Computed values

Within PBEsol on r2SCAN+rVV10 geometries, Si-for-Hf substitution at the (010)-plane 180° ferroelectric domain wall in o-phase (Pca2_1) HfO2 (with the tetragonal pattern reversed and the polar layers in register, which is locally Pbca, at +1% biaxial strain across the polar axis, charge 0, defect at (0, 0, 0) of the non-polar parent's cell, one defect per 53 Å² of wall, wall moving with oxygen crossing the cation plane) (remark: not checked against measurements) is found to have a clean-wall barrier for an equal wall area of 0.836 eV. An O atom (neighbours Ga at 1.92 Å (which has 5 O), Zn at 1.92 Å (4 O), Zn at 1.95 Å (4 O), In at 2.41 Å (6 O)) in amorphous In-Ga-Zn oxide (In:Ga:Zn = 1:2:1) (defect-free, quenched sample 4, 1 eV broadening, energy scale calibrated to ZnO's measured peak) was studied in LAK with a full core hole on r2SCAN geometries (remark: such values missed their lab check; a learned potential made the glass), where its O K-edge absorption threshold (taken at a cross-section of 0.25 Mb) equals 532.23 eV, its O K-edge absorption centroid position in the 528–548 eV window equals 539.11 eV, its X-ray absorption peak energy E_p (O K edge, 1st of 4 peaks) equals 534.9 eV, its O K-edge NEXAFS peak energy (2nd peak out of 4) equals 538.6 eV, its hν at O K-edge XAS peak 3 of 4 equals 541.4 eV and its photon energy of the 4th of 4 absorption maxima at the oxygen K edge equals 544.5 eV.